## YPd2Al (P63/mmc), neutral Y-on-Pd antisite, 32-atom cell
r²SCAN results
density of states within about 0.4 eV of the Fermi level: 0.530 states/eV per atom